OH- and NH-terminated β-Si$_{3}$N$_{4}$(0001) (6.0 OH/nm², 6.0 NH/nm²), reaction Ru(acac)2(CO)2 → Ru(acac)2(CO)* + CO (Ru(acac)2(CO)2 = bis(acetylacetonato)dicarbonylruthenium), 1.50 nm² cell | optB88-vdW//r²SCAN+rVV10 (remark: not checked against measurements; the slab has a lower form) | energy of the adsorbed products relative to the separated reactants 0.05 eV | reaction energy between isolated reactants and isolated products 0.31 eV | energy cost of desorbing the volatile by-product 0.26 eV
clean Ru(0001), reaction [C6H4N3]H* + Hf(NMe2)4 → [C6H4N3]Hf(NMe2)3* + HNMe2 (Hf(NMe2)4 = tetrakis(dimethylamido)hafnium) at a full inhibitor layer of benzotriazole (bound by benzotriazole → C6H5N3*; 1.9 per nm²), 1.57 nm² cell | rev-vdW-DF2//r²SCAN+rVV10 (remark: not checked against measurements) | energy of the adsorbed products relative to the separated reactants -1.14 eV | reaction energy between isolated reactants and isolated products -0.97 eV
cyclo[C(CHCH$_{2}$)CHCHCHCHCH]* + * → cyclo[C(CHCH)CHCHCHCHCH]* + H* over Mo(321) | RPBE//rev-vdW-DF2 (remark: not checked against measurements) | reaction energy E$_{rxn}$, non-interacting separate adsorbates -0.16 eV
reaction Ti(CH3CH(CH3)O)(CH3C(CH3)O)* → Ti(CH3CH(CH3)O)* + CH3C(CH3)O* on Si-terminated C49-TiSi2(021) (axes a < c < b) | optB88-vdW//rev-vdW-DF2 (remark: this method puts whole depositions too far uphill; the surface itself rearranges) | reaction energy E$_{rxn}$, non-interacting separate adsorbates 0.59 eV
alpha-cristobalite SiO$_{2}$(101) with 4.9 surface NH$_{2}$ sites/nm², reaction NH2* + aniline → NHPh* + NH3, 1.63 nm² cell | optB88-vdW//r²SCAN+rVV10 (remark: not checked against measurements; the slab has a lower form; the surface is metastable, as it has a lower form) | energy of the adsorbed products relative to the separated reactants -0.77 eV | reaction energy between isolated reactants and isolated products -0.31 eV | energy cost of desorbing the volatile by-product 0.46 eV
m-HfO$_{2}$(001) surface hydroxylated with 7.6 bridge-bonded OH per nm², reaction O-H* + (O)2HfCl2* → (O)3HfCl* + HCl (later ligand exchange; following O-H* + HfCl4 → O-HfCl3* + HCl and then O-H* + O-HfCl3* → (O)2HfCl2* + HCl; the grafted Hf is bonded to three O of the surface; one surface proton has also moved), 1.06 nm² cell | ωB97M-V//r²SCAN+rVV10 (remark: not checked against measurements; may be largely strain) | reaction energy to the separated products 1.92 eV | reaction energy to the adsorbed products, before desorption 1.60 eV | energy needed to release the adsorbed product into the gas phase 0.32 eV
reaction (MeCp)* → cyclo[C(CH2)CHCHCHCH]* + H* on Rh(211) | optB88-vdW//rev-vdW-DF2 (remark: not checked against measurements) | reaction energy E$_{rxn}$, non-interacting separate adsorbates -0.26 eV
reaction CH3CH2C(O)CHCCHC* + O* → CH3CH2C(O)CHCCC* + OH* on the Ir(211) surface | RPBE//rev-vdW-DF2 (remark: not checked against measurements) | reaction energy E$_{rxn}$, non-interacting separate adsorbates 0.29 eV
a-Si$_{4}$O$_{5}$N$_{2}$, reaction Si-O + H2O → Si-OH + H-O of one molecule with one Si-O bond, at one 1.62 Å bond picked as typical, with the attacked Si bonded to 3 O and 1 N, and the leaving O to 2 Si at an angle of 124° to the bond | r²SCAN on r²SCAN+rVV10 geometries (remark: the same calculation in r2SCAN+rVV10 missed its lab check on reaction energies; a learned potential made the glass; the attacked bond doesn't fully break) | net reaction energy E$_{rxn}$ (reference: molecule in vacuum and empty glass matrix, negative values favorable) 1.36 eV
SiCl$_{3}$CH$_{3}$* dissociation into CH$_{3}$* and SiCl$_{3}$* on Cu(111) | rev-vdW-DF2 (remark: not checked against measurements) | reaction energy E$_{rxn}$, non-interacting separate adsorbates 0.49 eV
bare W(110), reaction HfCl4 → HfCl3* + Cl* at a full inhibitor layer of (dimethylamino)dimethyl(octyl)silane (bound by SiMe2(nOct)(NMe2) → SiC11H26N* + CH3*; 1.3 per nm²), 1.48 nm² cell | rev-vdW-DF2//r²SCAN+rVV10 (remark: not checked against measurements) | energy of the adsorbed products relative to the separated reactants -1.29 eV
H-passivated Si(100)-2×1 with each dimer atom bonded to one H, reaction [C4H9O3P]H* + MoO2Cl2 → [C4H9O3P]MoO2Cl* + HCl at a full inhibitor layer of butylphosphonic acid (bound by BuPO3H2 + H* → PC4H10O3* + H2; 5.1 per nm²), 1.18 nm² cell | HSE06-D3(BJ)//r²SCAN+rVV10 (remark: not checked against measurements; a chelated product may be lower) | reaction energy between isolated reactants and isolated products 1.60 eV
hydrogen transfer from adsorbed CH$_{3}$CHCH to the Si-terminated (10$\bar{1}$1) surface of hexagonal MoSi$_{2}$ to form adsorbed CH$_{3}$CCH | RPBE//rev-vdW-DF2 (remark: not checked against measurements) | reaction energy E$_{rxn}$, non-interacting separate adsorbates -0.10 eV
Me-amd loss from adsorbed Al(Me-amd)(CH$_{3}$)$_{2}$, giving Al(CH$_{3}$)$_{2}$* + Me-amd*, on Al/Sc-terminated Al$_{3}$Sc(111), Me-amd: N,N'-dimethylacetamidinate | rev-vdW-DF2 (remark: this method puts whole depositions too far uphill) | reaction energy E$_{rxn}$, non-interacting separate adsorbates -0.27 eV
reaction RuF4* → RuF3* + F* on Al-terminated RuAl(100) precovered with 11.2 F per nm², 1.07 nm² cell | r²SCAN+rVV10//rev-vdW-DF2 (remark: this method puts whole depositions too far uphill; the surface itself rearranges; the layer rearranges into a higher form than its reference, and a lower one may exist) | reaction energy E$_{rxn}$, non-interacting separate adsorbates 0.90 eV
the reaction AlH(CH3)2* + CuCl* → AlH(CH3)2Cl* + Cu* on Al-terminated θ-CuAl2(001) | RPBE//rev-vdW-DF2 (remark: this method puts whole depositions too far uphill; an adsorbate has partly split; the surface itself rearranges) | reaction energy E$_{rxn}$, non-interacting separate adsorbates 0.09 eV